{"formula": "ZrGe2Si3N8", "sg": "Pm, #6", "case": "neutral N vacancy (VN) (site 8 of 8), 42-atom supercell", "xc": "r²SCAN+rVV10", "highest spin moment of any atom [Bohr magnetons]": 0.211}
{"formula": "Ga3FeO6", "sg": "R3, #146", "xc": "SCAN", "highest spin moment of any atom [Bohr magnetons]": 4.125}
{"formula": "VHfZrNbO8", "sg": "I-4, #82", "xc": "LAK", "highest spin moment of any atom [Bohr magnetons]": 1.835}
{"formula": "Na2MnZnSb2", "sg": "P-4m2, #115", "xc": "PBE", "highest spin moment of any atom [Bohr magnetons]": 3.800}
{"formula": "rhombohedral BaTiO3", "case": "neutral Ti vacancy (VTi), 35-atom supercell", "xc": "PBEsol", "highest spin moment of any atom [Bohr magnetons]": 0.204}
{"formula": "CoAl2O4", "sg": "Fd-3m, #227", "xc": "PBE", "highest spin moment of any atom [Bohr magnetons]": 2.561, "experimental value": "ordered moment = 1.9 μB (spinel, for Co, collinear, along [001])"}
{"formula": "Fe4Co", "sg": "R-3m", "case": "(0001) surface, 12.3 Å film", "xc": "PBE", "highest spin moment of any atom [Bohr magnetons]": 2.846}
{"formula": "β-Mn2V2O7 (110) surface", "case": "5.1 Å thin film", "xc": "PBE+U", "highest spin moment of any atom [Bohr magnetons]": 4.651}
{"formula": "Fe2PCl", "case": "sheet", "xc": "WC", "remark": "doubtful: differences from other cells or methods may come from unequal k-meshes, smearings or other settings", "highest spin moment of any atom [Bohr magnetons]": 2.061}
{"formula": "ordered MnS0.5Se0.5 (11-20) surface", "sg": "P3m1, #156", "case": "4.0 Å thin film", "xc": "PBEsol", "remark": "not the ground state", "highest spin moment of any atom [Bohr magnetons]": 4.104}
{"formula": "KCrS2", "sg": "R-3m", "xc": "r2SCAN", "highest spin moment of any atom [Bohr magnetons]": 3.097, "experimental value": "ordered moment = 3.04 μB (for Cr, powder neutron diffraction)"}
{"formula": "Li2CrF6", "sg": "P4_2/mnm, #136", "xc": "PBEsol", "remark": "doubtful", "highest spin moment of any atom [Bohr magnetons]": 1.608}
{"formula": "MgSO4", "sg": "Cmcm", "case": "neutral Mg-on-S antisite, 36-atom cell", "xc": "r2SCAN", "remark": "doubtful: two programs disagree under PBEsol", "highest spin moment of any atom [Bohr magnetons]": 0.745}
{"formula": "InAl2P3", "sg": "P3m1, #156", "case": "neutral Al on the P site (AlP) (next to 1 Al and 3 In), 24-atom supercell", "xc": "r2SCAN", "highest spin moment of any atom [Bohr magnetons]": 0.001}
{"formula": "InGaCuO4", "sg": "R3m, #160", "xc": "PBEsol", "highest spin moment of any atom [Bohr magnetons]": 0.619}
{"formula": "rutile NiF2", "sg": "P4_2/mnm, #136", "xc": "r2SCAN", "highest spin moment of any atom [Bohr magnetons]": 1.748, "experimental value": "ordered moment = 2 μB (tetragonal, for Ni, 23 K)"}
{"formula": "rutile HfO2", "sg": "P4_2/mnm, #136", "case": "substitutional N on the O site (NO), 1/16 substitution", "xc": "PBEsol", "remark": "doubtful", "highest spin moment of any atom [Bohr magnetons]": 0.258}
{"formula": "TaMo", "sg": "Cmmm, #65", "case": "substitutional Fe on the Mo site (FeMo), with 25% iron", "xc": "PBE", "remark": "doubtful", "highest spin moment of any atom [Bohr magnetons]": 1.556}
{"formula": "FeCl3", "case": "2D slab", "xc": "HSE03", "remark": "not the ground state", "highest spin moment of any atom [Bohr magnetons]": 4.091}
{"formula": "CsMn2P2", "sg": "I4/mmm", "case": "(101) surface, 3.7 Å film", "xc": "PBE", "highest spin moment of any atom [Bohr magnetons]": 3.010}
{"formula": "AlBNP", "sg": "P3m1, #156", "case": "neutral B on the P site (BP), biaxially strained by -1% in the (0001) plane (ordered-cell indices), supercell of 36 atoms", "xc": "PBE+D3", "highest spin moment of any atom [Bohr magnetons]": 0.015}
{"formula": "corundum-type Cr2O3", "xc": "PBEsol", "highest spin moment of any atom [Bohr magnetons]": 2.522, "experimental value": "ordered moment = 2.8 μB (for Cr, 4.2 K)"}
{"formula": "rhombohedral GaF3", "case": "neutral Ga vacancy (VGa), 32-atom supercell", "xc": "PBE", "highest spin moment of any atom [Bohr magnetons]": 0.485}
{"formula": "TiVO4 (010) surface", "sg": "Cmmm, #65", "case": "6.6 Å thin film", "xc": "vdW-DF2", "highest spin moment of any atom [Bohr magnetons]": 0.991}